a-In–Ga–Zn–O with cation ratio In:Ga:Zn = 10:1:1, O atom (bonded to 3 In; 3.26 Å from the defect) at an O vacancy holding one H (charge +1; as H on metal; the missing O was bonded to 4 In; nearest metals In at 2.1 Å, In at 2.1 Å, In at 2.5 Å, In at 2.9 Å and Zn at 3.7 Å) by r2SCAN (remark: not checked against measurements; a learned potential made the glass; without the cell's charged background, about 0.2 eV higher per unit of positive charge; with the core hole its sign may differ) => initial-state O 1s binding-energy shift (relative to its element's mean in the defect-free film) -0.10 eV, initial-state O 1s binding-energy shift (relative to the same atom without the defect) 0.07 eV